DFT results

Q: What does PBEsol give for Lu2In2GaN5 in R-3m (remark: doubtful)?
A: The average ε∞ is 9.491 and the long-wavelength index of refraction (isotropic average) is 3.081.

Task: estimate the LDA+U result for CdB2GeO6 in R-3.
Answer: average ε∞ 3.735, long-wavelength index of refraction (isotropic average) 1.933 and optical birefringence (extraordinary minus ordinary) -0.131

Task: estimate the LDA result for double perovskite Sr2AlTaO6 in Fm-3m.
Answer: average ε∞ 4.400, long-wavelength index of refraction (isotropic average) 2.098 and optical birefringence (extraordinary minus ordinary) 0.000

Task: estimate the N12 result for Li2HgSiS3Se in Cm.
Answer: average ε∞ 5.623 and long-wavelength index of refraction (isotropic average) 2.371

Q: What does PBEsol give for Ac4N2SeO2 in C2/m (remark: doubtful)?
A: The average ε∞ is 6.336 and the long-wavelength index of refraction (isotropic average) is 2.517.

Q: What does PBEsol give for Ti2Hf5C7 in R3m (remark: doubtful)?
A: The average ε∞ is 18.73 and the long-wavelength index of refraction (isotropic average) is 4.327.

Task: estimate the AK13 result for Ag2ZnSiS4 in Pc.
Answer: average ε∞ 5.059 and long-wavelength index of refraction (isotropic average) 2.249

Task: estimate the r2SCAN result for Ag2ZnSiSe2S2 in C2.
Answer: average ε∞ 6.439 and long-wavelength index of refraction (isotropic average) 2.537

Q: What does LDA give for CsRbPbBrI3 in Imm2 (remark: doubtful)?
A: The average ε∞ is 4.383 and the long-wavelength index of refraction (isotropic average) is 2.094.

Q: What does PBEsol give for Ba4PoTe3 in Pm-3m?
A: The average ε∞ is 6.460, the long-wavelength index of refraction (isotropic average) is 2.542 and the optical birefringence (extraordinary minus ordinary) is 0.000.

Q: What does r2SCAN give for K4NaLi3S2Se2 in Fmm2?
A: The average ε∞ is 3.508 and the long-wavelength index of refraction (isotropic average) is 1.873.

Q: What does PBEsol give for GaAl2P2Sb in I-4m2 (remark: doubtful)?
A: The average ε∞ is 10.87, the lattice thermal conductivity at 300 K, averaged over x, y and z is 22.86 W m⁻¹ K⁻¹, the lattice thermal conductivity perpendicular to the c axis at 300 K is 26.55 W m⁻¹ K⁻¹, the orientation-averaged phonon thermal conductivity at 300 K for isotopically pure material is 23.41 W m⁻¹ K⁻¹ and the long-wavelength index of refraction (isotropic average) is 3.297.